Simulation summary

Formula	Space group	System	Method	Remark	Result
rhombohedral BaHfP2	R-3m	-	WC	doubtful: it includes the strain energy of another functional's geometry	ΔHf -1.16 eV per atom
trigonal KMnBiCl6	P312	non-spin-polarized	LAK	doubtful: it includes the strain energy of another functional's geometry	total energy relative to the ferromagnetically initialized calculation 3903 meV per Mn atom
Ga3Se2S	P3m1	-	PBEsol+D3(BJ)	-	V/N 22.2 Å³ per atom
trigonal TaFeTe2	P3m1	magnetic moments in a 120° spiral	r²SCAN+D3(BJ)	-	magnetic moment 0.00 μB per atom